Simulation summary

When CoMn<sub>2</sub>TiO<sub>6</sub> in R3 is calculated with hybrid DFT (HSE06), the calculated smallest valence-to-conduction band separation at the same k-point is 1.84 eV.
We ran DFT (r2SCAN) on Bi2InGaO6 in P21/c and found that its calculated smallest valence-to-conduction band separation at the same k-point is 3.41 eV and its calculated band gap with SOC is 2.82 eV.
We ran GW (G0W0 from r²SCAN) on Hg3BeS4 in I-42m and found that its calculated smallest valence-to-conduction band separation at the same k-point is 1.46 eV, its quasiparticle residue at the top of the valence band is 0.74, its CBM quasiparticle weight Z is 0.77, its calculated band gap with SOC is 1.44 eV and its calculated lowest direct bandgap including spin-orbit interaction is 1.44 eV.
We ran hybrid DFT (HSE06) on PbCdMn<sub>2</sub>F<sub>8</sub> in Cmmm and found that its calculated smallest valence-to-conduction band separation at the same k-point is 4.42 eV and its calculated band gap with SOC is 4.23 eV.
We ran hybrid DFT (HSE06) on TlCrP<sub>2</sub>O<sub>7</sub> in P2<sub>1</sub>/c and found that its calculated smallest valence-to-conduction band separation at the same k-point is 4.91 eV and its calculated band gap with SOC is 4.85 eV.
We ran hybrid DFT (HSE06) on K<sub>2</sub>Cu<sub>3</sub>Zn(PO<sub>4</sub>)<sub>3</sub>F in P2<sub>1</sub>/m and found that its calculated smallest valence-to-conduction band separation at the same k-point is 4.06 eV.
When CaSb<sub>2</sub>Te<sub>4</sub> in R-3m is calculated with r²SCAN+rVV10, the calculated smallest valence-to-conduction band separation at the same k-point is 0.67 eV and the calculated band gap with SOC is 0.34 eV.
When KCu4MgV3O13 in P21/m is calculated with hybrid DFT (HSE06), the calculated smallest valence-to-conduction band separation at the same k-point is 3.30 eV.
When Na2CuInF7 in Pnma is calculated with hybrid DFT (HSE06), the calculated smallest valence-to-conduction band separation at the same k-point is 4.80 eV.
When KNaIrCl<sub>6</sub> in P-31c is calculated with hybrid DFT (HSE06), the calculated smallest valence-to-conduction band separation at the same k-point is 1.41 eV.
We ran hybrid DFT (HSE06) on Li<sub>4</sub>Ba<sub>2</sub>SrAs<sub>4</sub> in Immm and found that its calculated smallest valence-to-conduction band separation at the same k-point is 0.83 eV and its calculated band gap with SOC is 0.55 eV.
We ran hybrid DFT (HSE06) on Ca<sub>3</sub>Ga<sub>2</sub>P<sub>4</sub> in Pnnm and found that its calculated smallest valence-to-conduction band separation at the same k-point is 1.34 eV and its calculated band gap with SOC is 1.33 eV.
We ran hybrid DFT (HSE06) on MgAlIO<sub>6</sub> in P-31c and found that its calculated smallest valence-to-conduction band separation at the same k-point is 4.83 eV, its calculated band gap with SOC is 4.73 eV and its calculated lowest direct bandgap including spin-orbit interaction is 4.84 eV.
When Ca<sub>7</sub>CoN<sub>6</sub> in Pbcn is calculated with hybrid DFT (HSE06), the calculated smallest valence-to-conduction band separation at the same k-point is 2.00 eV.
When Cu2BeSnSe4 in I-4 is calculated with hybrid DFT (HSE06), the calculated smallest valence-to-conduction band separation at the same k-point is 1.20 eV, the calculated band gap with SOC is 1.12 eV and the calculated lowest direct bandgap including spin-orbit interaction is 1.12 eV.
We ran hybrid DFT (HSE06) on TlCrF4 in C2/c and found that its calculated smallest valence-to-conduction band separation at the same k-point is 4.55 eV and its calculated band gap with SOC is 4.49 eV.
When NaCeClF<sub>4</sub> in C2/m is calculated with hybrid DFT (HSE06), the calculated smallest valence-to-conduction band separation at the same k-point is 2.34 eV, the calculated band gap with SOC is 2.21 eV and the calculated lowest direct bandgap including spin-orbit interaction is 2.22 eV.
When C<sub>13</sub>H<sub>9</sub>Cl<sub>2</sub>NO<sub>3</sub>S in P-1 is calculated with hybrid DFT (HSE06), the calculated smallest valence-to-conduction band separation at the same k-point is 4.60 eV and the calculated band gap with SOC is 4.53 eV.
We ran hybrid DFT (HSE06) on Cs2BaP2O6 in R-3m and found that its calculated smallest valence-to-conduction band separation at the same k-point is 6.45 eV and its calculated band gap with SOC is 6.04 eV.
When GdPSe<sub>2</sub>S<sub>2</sub> in P-1 is calculated with hybrid DFT (HSE06), the calculated smallest valence-to-conduction band separation at the same k-point is 2.73 eV.
We ran r²SCAN+rVV10 on C<sub>26</sub>H<sub>26</sub>N<sub>2</sub>S<sub>4</sub> in P1 and found that its calculated smallest valence-to-conduction band separation at the same k-point is 1.32 eV.
We ran hybrid DFT (HSE06) on Ba<sub>2</sub>ZnSbP in P2<sub>1</sub>/m and found that its calculated smallest valence-to-conduction band separation at the same k-point is 0.95 eV, its calculated band gap with SOC is 0.92 eV and its calculated lowest direct bandgap including spin-orbit interaction is 0.92 eV.
When BiZnInF<sub>6</sub> in P312 is calculated with DFT (r2SCAN), the calculated smallest valence-to-conduction band separation at the same k-point is 3.80 eV and the calculated band gap with SOC is 2.88 eV.
We ran hybrid DFT (HSE06) on ordered Rb<sub>0.25</sub>Na<sub>0.75</sub>NO<sub>3</sub> in R32 and found that its calculated smallest valence-to-conduction band separation at the same k-point is 4.95 eV and its calculated band gap with SOC is 4.95 eV.
When CaAgP in P2<sub>1</sub>/m is calculated with hybrid DFT (HSE06), the calculated smallest valence-to-conduction band separation at the same k-point is 0.58 eV, the calculated band gap with SOC is 0.58 eV and the calculated lowest direct bandgap including spin-orbit interaction is 0.58 eV.
We ran hybrid DFT (HSE06) on C10H10Br4Cl2N2O2U in P-1 and found that its calculated smallest valence-to-conduction band separation at the same k-point is 3.77 eV, its calculated band gap with SOC is 3.36 eV and its calculated lowest direct bandgap including spin-orbit interaction is 3.39 eV.
When C<sub>9</sub>H<sub>17</sub>NO<sub>2</sub> in P-1 is calculated with r²SCAN+rVV10, the calculated smallest valence-to-conduction band separation at the same k-point is 5.46 eV.
When RbNiScF<sub>6</sub> in Imma is calculated with r²SCAN+U, the calculated smallest valence-to-conduction band separation at the same k-point is 4.90 eV.
When cryolite-type K<sub>3</sub>YF<sub>6</sub> in P2<sub>1</sub>/c is calculated with hybrid DFT (HSE06), the calculated smallest valence-to-conduction band separation at the same k-point is 8.84 eV and the calculated band gap with SOC is 8.74 eV.
We ran hybrid DFT (HSE06) on NaGeNbO<sub>5</sub> in C2/c and found that its calculated smallest valence-to-conduction band separation at the same k-point is 4.47 eV and its calculated band gap with SOC is 4.47 eV.
We ran hybrid DFT (HSE06) on BaPr<sub>2</sub>ZnS<sub>5</sub> in I4/mcm (remark: 4f levels left out) and found that its calculated smallest valence-to-conduction band separation at the same k-point is 2.10 eV.
When CsSO<sub>3</sub>F in P2<sub>1</sub>/c is calculated with hybrid DFT (HSE06), the calculated smallest valence-to-conduction band separation at the same k-point is 7.42 eV and the calculated band gap with SOC is 7.42 eV.